Calculated properties

binary-encounter-Bethe (BEB) theory on G0W0 levels//ωB97X-D3(BJ) predicts that gaseous MoMe(CO)3 (name: tricarbonyl(methyl)molybdenum) (remark: not checked against measurements) has a total electron-impact ionization cross section at 8 eV of 0.0183 Å², a total electron-impact ionization cross section at 10 eV of 0.756 Å², a total electron-impact ionization cross section at 12 eV of 1.74 Å², a total electron-impact ionization cross section at 15 eV of 3.17 Å², a total electron-impact ionization cross section at 20 eV of 6.90 Å² and a total electron-impact ionization cross section at 30 eV of 12.5 Å².

LAK + Landauer transport gives Co substituting for Cu at the Σ5 (310)[001] symmetric tilt grain boundary in θ-CuAl2 (1.1 at/nm² of solute) (remark: the same calculation in r2SCAN missed its lab check on pure metals' clean boundaries; may include another fault beside the boundary; may not be converged) a specific resistance added to the clean boundary's of 0.048 fΩ m², a specific resistance of 0.572 fΩ m², a mean electron reflection probability of 34.2 % and a Landauer conductance per area of 0.5983 ×10¹⁵ S/m².

optB88-vdW//rev-vdW-DF2 predicts that the reaction Ni(tmeda)Cl2* → NiCl2* + tmeda* on Al/Ni-terminated NiAl(110) precovered with 7.3 CH3 per nm² (1.64 nm² cell, tmeda: tetramethylethylenediamine) (remark: the same calculation in rev-vdW-DF2 missed its lab check on clean surfaces' barriers; the clean surface's value is doubtful; DFT didn't follow the whole path; it binds differently on the clean surface) has an energy of the transition state less that on the clean surface, both relative to the gas of 0.84 eV.

rev-vdW-DF2 predicts that RuH(PF₃)₃ on Al/Ru-terminated RuAl(110) (remark: this method missed its lab check; some starts fell apart, so it may be short-lived) has a formation energy (against Ru(s), HF(g), PH3(g) and H2(g)) of -7.86 eV.

PW6B95-D3(BJ)//ωB97X-D3(BJ) predicts that the gas-phase reaction Rh(acac)(COD) + CH₃OH → RhH(CH₃O)(acac)(COD) (acac: acetylacetonate, cod: 1,5-cyclooctadiene) (remark: the same calculation in ωB97M-V missed its lab check on transition metals' reaction enthalpies; a species has a lower, rearranged form) has a reaction enthalpy at 298 K of 102.0 kJ/mol.

HSE06 on r2SCAN geometries gives an O atom (bonded to 3 Ga; 3.03 Å from the defect) at an O vacancy (charge 0; the missing O was bonded to 2 Ga and 1 Zn; nearest metals Ga at 1.5 Å, Ga at 1.6 Å, Zn at 2.3 Å, Zn at 3.3 Å and Ga at 3.6 Å) in non-crystalline Ga-Zn oxide of metal composition Ga:Zn = 1:1 (remark: such values missed their lab check; a learned potential made the glass) a quadrupole coupling C_Q of ¹⁷O of 5.17 MHz.

rev-vdW-DF2//r2SCAN+rVV10 predicts that the etch step (*O)3SiF + HF(g) → (*O)2SiF2 + *OH (HF breaking the Si-O back bond) on amorphous SiO2 with 4.1 F per nm² (at the Si that starts bonded to F at 1.56, O at 1.61, O at 1.62 and O at 1.64 Å, whose 1.64 Å bond breaks, 1.45 nm² cell) (remark: r2SCAN+rVV10 missed its lab check on barriers; one patch of a glass that a learned potential made; one site of one small amorphous model; the surface is metastable, as it has a lower form) has an activation barrier (from the adsorbed state) of 1.16 eV, a transition-state energy (relative to the separated reactants) of 0.89 eV, a reverse barrier of 2.06 eV and an overall barrier (largest rise from any state to a later one) of 1.16 eV.

r2SCAN+rVV10//rev-vdW-DF2 predicts that CHCHCH adsorbed on the Rh (100) facet (remark: the same calculation in rev-vdW-DF2 missed its lab check) has a formation energy (against CH4(g) and H2(g)) of 2.35 eV.

LAK on r2SCAN geometries gives a Ga atom (bonded to 5 O at 1.84 to 2.10 Å) in amorphous Ga2O3 (defect-free, quenched sample 6) (remark: such values missed their lab check; a learned potential made the glass; the sign means little, as η is near 1) a quadrupole coupling C_Q of ⁷¹Ga of 15.2 MHz.

binary-encounter-Bethe (BEB) theory on G0W0 levels//ωB97X-D3(BJ) gives gaseous SiH2F(NsBu2) (name: (di-sec-butylamino)fluorosilane) (remark: not checked against measurements) a total electron-impact ionization cross section at 10 eV of 0.171 Å², a total electron-impact ionization cross section at 12 eV of 0.545 Å², a total electron-impact ionization cross section at 15 eV of 3.13 Å², a total electron-impact ionization cross section at 20 eV of 9.69 Å², a total electron-impact ionization cross section at 30 eV of 19.7 Å² and a total electron-impact ionization cross section at 50 eV of 27.9 Å².

optB86b-vdW on r2SCAN geometries gives vacancy-mediated Nb diffusion in cubic AuAl₂ (No. 225) (substituting for Al, as a complex with a vacant Al site) (remark: not checked against measurements) a solute-vacancy binding energy (positive if they attract) of 0.54 eV.

PBEsol ΔSCF on r2SCAN+rVV10 geometries predicts that a surface Al atom (bonded to 3 O, and to Cl of the adsorbate; 0.2 Å below the adsorbate-free surface's top heavy atom) beside intact adsorbed SiMe3Cl on bare amorphous Al2O3 (coverage 0.90 per nm²) (remark: its lab check passed, but had no case like this; one small patch, and a learned potential made the glass; its calibration, in a metal, may not carry over; at best metastable, as a reacted form is lower) has a core-level Al 2p3/2 binding energy (from the vacuum level of the adsorbate-free surface, calibrated to one measured line) of 79.42 eV.

rev-vdW-DF2 gives the reaction SiHCl₃* → SiHCl₂* + Cl* on Si-terminated NbSi₂(101̄2) precovered with 7.8 CH₃ per nm² (slab area 1.53 × 10⁻¹⁴ cm² per cell) (remark: this method missed its lab check on clean surfaces' barriers; the surface itself rearranges; the barrier may be too high, as the path starts above the reactants' lowest state; the layer rearranges into a higher form than its reference, and a lower one may exist; may include a further rebuilding of the surface; the barrier may be too low, as DFT didn't follow the whole path) an activation barrier from the adsorbed reactant of 2.47 eV and a reverse activation barrier from the separately adsorbed products of 2.76 eV.

r2SCAN+rVV10 predicts that the reaction PH2C(CH3)3(g) → PH2* + C(CH3)3* (dissociative adsorption) at neighbouring atoms of two dimers in one row (bare Si and bare Si) on Si(001)-(2×1):H surface, apart from the reacting sites (slab model with a 2.36 nm² lateral cell) (remark: not checked against measurements) has an adsorption energy before reaction (negative if bound) of -1.57 eV and a reaction energy (from the separated reactants to the product) of -2.77 eV.

DFT-HSE06 predicts that the Hᵢ–As_N center in hexagonal GaN (charge 0, spin 1/2, about Cs symmetry, nucleus: H with 1 N at 1.06 Å and 1 Ga at 1.82 Å, part of the defect, 1.82 Å from the atom with the most spin) (remark: this charge is never the stable one) has a principal ¹H hyperfine value (smallest in size) of 30.2 MHz, a principal ¹H hyperfine value (middle in size) of -87.9 MHz and a principal ¹H hyperfine value (largest in size) of -88.1 MHz.

DFT-PBEsol predicts that the band of the antisymmetric N-H stretch of NH2 bonded to Al and Hf (one mode per cell) at the reacting site before the step N-H* + N-Hf(NH2)3* → (N)2Hf(NH2)2* + NH3 (earlier: HfCl4 binds at N-H and loses Cl as HCl, then NH3 replaces the grafted group's Cl with NH2, releasing HCl (three times)) on AlN(101̄0) with NH₂ and H coadsorbed one per site on all first-layer Al and N atoms respectively (computational cell 0.9 nm² in area) (remark: not checked against measurements; another conformer than in r2SCAN+rVV10) has an infrared intensity (per cell, field normal to the surface) of 0.4 km/mol.

DFT-HSE06 predicts that the Y_Zr–C_O center in ordered Hf₀.₅Zr₀.₅O₂ (No. 7) (polar orthorhombic phase, Hf and Zr in alternate (001) planes, charge +2, spin 1/2, on the O site with 2 Hf and 2 Zr at a mean 2.19 Å, about C1 symmetry, nucleus: Hf with 6 O at 2.02 to 2.30 Å and 1 C at 2.26 Å, 2.26 Å from the atom with the most spin) (remark: the isotropic part lacks core polarization) has a principal ¹⁷⁷Hf hyperfine value (smallest in size) of 31.8 MHz, a principal ¹⁷⁷Hf hyperfine value (middle in size) of 34.4 MHz and a principal ¹⁷⁷Hf hyperfine value (largest in size) of 65.9 MHz.

DFT-HSE06 gives P on Si's site next to a vacancy of O in ZrSiO4 (I41/amd) (charge 0, spin 1/2, about Cs symmetry, nucleus: Si with 4 O at 1.63 Å, 3.62 Å from the atom with the most spin) a net spin on the atom (in its Voronoi cell) of 0.006 electrons, a net s spin on the atom (in its PAW sphere) of 0.003 electrons, a net p spin on the atom (in its PAW sphere) of 0.002 electrons and a net d spin on the atom (in its PAW sphere) of 0.001 electrons.

DD-r2SCAN gives the point defect V_Ti in rutile TiO₂ (No. 136) (total magnetic moment 1 μB for q = -1 and 0 μB for q = -2, metastable configuration at q = -2) (remark: one charge is never the lowest (negative U); depends on the cell's size; such values missed their lab check) a relaxation energy (charge -1, from the geometry of charge -2) of 1.51 eV, a Huang Rhys factor (charge -1, from the geometry of charge -2) of 42, an effective phonon energy (charge -1, along the -1/-2 configuration coordinate) of 32 meV, a relaxation energy (charge -2, from the geometry of charge -1) of 1.51 eV, a Huang Rhys factor (charge -2, from the geometry of charge -1) of 35 and an effective phonon energy (charge -2, along the -1/-2 configuration coordinate) of 39 meV.

r2SCAN with semicore states gives an In atom (bonded to 6 O at 2.08 to 2.35 Å) in amorphous In-Ga-Zn-O (In:Ga:Zn = 2:1:3) (melt-quench model no. 4, without defects) (remark: such values missed their lab check, which had only other elements; a learned potential made the glass) a quadrupole coupling C_Q of ¹¹⁵In of 301 MHz.

HSE06 on r2SCAN geometries predicts that an O atom (bonded to 3 In; 2.86 Å from the defect) at interstitial H (charge -1; as H on metal; nearest metals In at 1.9 Å, In at 2.0 Å, In at 2.9 Å, In at 3.1 Å and In at 3.3 Å) in non-crystalline In-Zn oxide of metal composition In:Zn = 5:1 (remark: such values missed their lab check; a learned potential made the glass; usually not the lowest form at this charge; includes a lasting rearrangement of the glass) has a quadrupole coupling C_Q of ¹⁷O of 4.74 MHz.

DFT-HSE06 predicts that a Zr atom (bonded to 6 O at 1.97 to 2.23 Å; 2.4 Å from the defect's centre; 3.8 Å into the orthorhombic Hf0.5Zr0.5O2 from the interface) at an O vacancy (charge +2; 5.9 Å into the orthorhombic Hf0.5Zr0.5O2 from the interface) in a stack of o-Hf₀.₅Zr₀.₅O₂(100) on a-SiO₂ (remark: one small model of the interface; the alloy is an ordered stand-in) has an intrinsic-atomic-orbital (IAO) charge of Zr (ground state) of 1.58 e.

r2SCAN on HSE06 geometries gives the Zr_Hf–Mg_Hf center in monoclinic HfO₂ (charge -1, spin 1/2, about C1 symmetry, nucleus: O with 2 Hf at 2.16 to 2.23 Å and 1 Mg at 2.17 Å, with the most spin) (remark: this charge is never the stable one) a quadrupole coupling eQVzz/h of ¹⁷O of -13.3 MHz and a net spin on the atom (in its Voronoi cell) of 0.773 electrons.

DD-RSH-CAM predicts that the point defect Ir_Al in tetragonal ordered In₀.₅Al₀.₅P (No. 115) (remark: spin-orbit coupling matters here, and is left out; less sure for a partly filled d or f shell; a charge may not be stable; a lower state may be missing) has a transition level above valence band (+2/+1) of 0.22 eV and a transition level below conduction band (+2/+1) of 2.15 eV.

LDA + Kubo-Greenwood on PBEsol geometries gives randomly placed Zr atoms on Cu sites in cubic Cu (No. 225) (N_defects/N_sites = 5.8/100, static ions, directional average) a residual resistivity of 67.2 μΩ cm and a residual resistivity per defect concentration of 12 μΩ cm per % of sites.

DFT-HSE06 predicts that near-interface oxygen vacancy in a-Al₂O₃/a-SiO₂ (0.9 Å into the amorphous SiO2 from interface 1, total charge 0, reaction: Si-Si + a free H atom → Si• + H-Si, or a bridge of H) (remark: one path at one site in one model; not checked against measurements) has an energy of the transition state relative to the neutral site alone and a free H atom of 0.10 eV and an energy of the final state relative to the neutral site alone and a free H atom of -0.26 eV.

DFT-r2SCAN gives vacancy-mediated Cd diffusion in cubic CoSi₂ (No. 225) (Si-site species + V_Si pair, chemical-potential range cut off by elemental precipitation or spontaneous vacancies, stability against other compounds not imposed) (remark: this method missed its lab check; a structure wasn't relaxed in its final electronic state; diffusion in real samples may be far faster) an activation energy of diffusion with equilibrium vacancies (Co-rich) of 2.58 eV and an activation energy of diffusion with equilibrium vacancies (Si-rich) of 3.20 eV.

r2SCAN ΔSCF on r2SCAN+rVV10 geometries gives an N atom (in C4H13N2Si; bonded to 2 C and Si, and to Zn of the surface) of the adsorbed product of the step SiH(NMe2)3 → SiH(NMe2)2* + NMe2* on clean (101̄0) surface of wurtzite ZnO (coverage = 0.75/nm2) (remark: its lab check passed, but had no case like this; the product may have lower forms) a core-level N 1s binding energy (from the vacuum level of the adsorbate-free surface, calibrated to one measured line) of 405.03 eV.

DFT-HSE06 gives Mn migration by the interstitial mechanism in cubic BAs (F-43m) (path: the lowest for long-range travel, charge +1) (remark: not checked against measurements) a lowest principal value of the saddle's elastic dipole less the ground state's orientation average (positive if it expands the crystal) of -4.3 eV, a middle principal value of the saddle's elastic dipole less the ground state's orientation average (positive if it expands the crystal) of 3.4 eV and a highest principal value of the saddle's elastic dipole less the ground state's orientation average (positive if it expands the crystal) of 15.1 eV.

rev-vdW-DF2 predicts that HCO/Ir(111) with 1.9 EtCp nm⁻² preadsorbed (slab area 1.61 × 10⁻¹⁴ cm² per cell) has a shortest bond from adsorbate C to surface Ir of 1.94 Å, a shortest bond from adsorbate O to surface Ir of 2.20 Å, a C-H bond length within the adsorbate of 1.11 Å and a C-O bond length within the adsorbate of 1.27 Å.

ωB97M-V//ωB97X-D3(BJ) gives the gas-phase protolysis Al(N(CH₃)₂)3 + CH₃SH → Al(N(CH₃)₂)2(CH₃S) + HN(CH₃)₂ a Eckart tunneling factor at the highest transition state (100 °C) of 1, a Eckart tunneling factor at the highest transition state (200 °C) of 1, a Eckart tunneling factor at the highest transition state (300 °C) of 1 and a Eckart tunneling factor at the highest transition state (400 °C) of 1.

DFT-PBEsol predicts that the polar Pca2₁ phase of HfO₂ doped with N on 3.12% of anion sites and compensated by vacancies on 1.56% of O sites ((001) epilayer, biaxial strain ε_∥ = -2%, cell contents Hf₃₂O₆₁N₂) (remark: not checked against measurements) has a mean static permittivity (at fixed strain) of 20.6, a static permittivity normal to the film (at fixed strain) of 21.8, a mean optical permittivity of 5.23, a static permittivity along the long axis a (at fixed strain) of 18.6, a static permittivity along b (at fixed strain) of 21.6 and a static permittivity along the polar axis c (at fixed strain) of 21.8.